PBEsol run on ordered Ge₁.₅Si₁.₅C₂ (space group Imm2) finished: ΔHf = 0.32 eV per atom
r2SCAN run on YPd2P2 (space group P4/nmm) finished: ΔHf = -0.96 eV per atom
PET-OMat-S (machine-learned potential) run on intermetallic Zr₂IrRh₃ (space group R3̄m) finished: ΔHf = -0.64 eV per atom
MACE-MPA-0 (machine-learned potential) run on indium lead magnesium chloride In₂PbMgCl₆ (space group R3̄) finished: ΔHf = -1.33 eV per atom
PBEsol run on intermetallic YZr₂Al₄ (space group I4/mmm) finished: ΔHf = -0.44 eV per atom
rVV10 run on C₂₀H₁₂Cl₂N₄O₄ (space group Cc) finished: ΔHf = -0.21 eV per atom
PBEsol run on intermetallic Nb₂Co₄Pt₃ (space group P3̄m1) finished: ΔHf = -0.21 eV per atom
r2SCAN run on Na₂LiAsSe₄ (space group I4̄) finished: ΔHf = -0.84 eV per atom